Computed values

At the harmonic transition-state theory on r2SCAN+rVV10//rev-vdW-DF2 level, the reaction AlH2(N(CH3)3)* → AlH2* + N(CH3)3* on Ir(111) (remark: the same calculation in rev-vdW-DF2 missed its lab check on barriers) shows a log10 of the forward rate constant in s⁻¹ (200 °C) of -4.0, a log10 of the forward rate constant in s⁻¹ (300 °C) of -0.9 and a log10 of the forward rate constant in s⁻¹ (400 °C) of 1.3.
According to harmonic transition-state theory on rev-vdW-DF2, the CHC* + O* → C2* + OH* step on the (111) surface of Ni (remark: this method missed its lab check on barriers) has a log10 of the forward rate constant in s⁻¹ (200 °C, per site at unit coverages) of -2.4, a log10 of the forward rate constant in s⁻¹ (300 °C, per site at unit coverages) of 0.4, a log10 of the forward rate constant in s⁻¹ (400 °C, per site at unit coverages) of 2.3 and a log10 of the backward rate constant in s⁻¹ (300 °C, per site at unit coverages) of 6.5.
According to harmonic transition-state theory on r2SCAN+rVV10//rev-vdW-DF2, Mo(C6H6)2(a) → Mo(C6H6)(a) + C6H6(a) on Mo(110) precovered with 4.6 × 10¹⁴ NH/cm² (1.75 nm² cell) (remark: the same calculation in rev-vdW-DF2 missed its lab check on clean surfaces' barriers; the saddle is mainly another motion than the bond's breaking; may be too fast, as any rise to the separated fragments isn't counted) has a log10 of the forward rate constant in s⁻¹ (200 °C) of 0.3, a log10 of the forward rate constant in s⁻¹ (300 °C) of 2.5 and a log10 of the forward rate constant in s⁻¹ (400 °C) of 4.0.
According to harmonic transition-state theory on optB88-vdW//rev-vdW-DF2, CHOH* dissociation to HCO* + H* on the (110) face of the γ phase of TiAl, Al-terminated (remark: the same calculation in rev-vdW-DF2 missed its lab check on barriers) has a log10 of the forward rate constant in s⁻¹ (200 °C) of 10.5, a log10 of the forward rate constant in s⁻¹ (300 °C) of 10.9, a log10 of the forward rate constant in s⁻¹ (400 °C) of 11.2 and a log10 of the backward rate constant in s⁻¹ (300 °C, per site at unit coverages) of -2.1.
At the harmonic transition-state theory on RPBE//rev-vdW-DF2 level, bond scission in CCHC* to give CHC* and a carbon adatom on Ru(0001) with a pre-existing oxygen adlayer of 3.9 atoms per nm² (1.02 nm² cell) (remark: the barrier may be too high, as the path starts above the reactants' lowest state) shows a log10 of the forward rate constant in s⁻¹ (200 °C) of 0.1, a log10 of the forward rate constant in s⁻¹ (300 °C) of 2.5, a log10 of the forward rate constant in s⁻¹ (400 °C) of 4.2 and a log10 of the backward rate constant in s⁻¹ (300 °C, per site at unit coverages) of 5.7.
According to harmonic transition-state theory on r2SCAN+rVV10//rev-vdW-DF2, CH2NH2(ad) → CHNH2(ad) + H(ad) on β-Mo2N(001) (Mo/N-terminated) (remark: the same calculation in rev-vdW-DF2 missed its lab check on barriers; the program warned about an electronic state) has a log10 of the forward rate constant in s⁻¹ (200 °C) of 5.9, a log10 of the forward rate constant in s⁻¹ (300 °C) of 7.0 and a log10 of the forward rate constant in s⁻¹ (400 °C) of 7.9.
At the harmonic transition-state theory on rev-vdW-DF2 level, the reaction HCl* → Cl* + H* on Al-terminated θ-CuAl2(001) (remark: this method missed its lab check on barriers) shows a log10 of the forward rate constant in s⁻¹ (200 °C) of 12.0, a log10 of the forward rate constant in s⁻¹ (300 °C) of 12.0, a log10 of the forward rate constant in s⁻¹ (400 °C) of 12.0, a log10 of the backward rate constant in s⁻¹ (300 °C, per site at unit coverages) of -0.4 and a log10 of the reaction probability per collision from the gas (300 °C) of -0.4.
According to harmonic transition-state theory on RPBE//rev-vdW-DF2, SiBr2I* decomposition to SiBr2* + I* on the Si termination of C49-TiSi2(021) in the a < c < b cell setting (remark: the surface itself rearranges; a bond is so stretched that an adsorbate may be little more than its pieces; a lower path, on which other bonds change too, may exist; the barrier may be far too high, as the path may not begin at the reactant's lowest pose) has a log10 of the forward rate constant in s⁻¹ (200 °C) of 12.0, a log10 of the forward rate constant in s⁻¹ (300 °C) of 12.2 and a log10 of the forward rate constant in s⁻¹ (400 °C) of 12.4.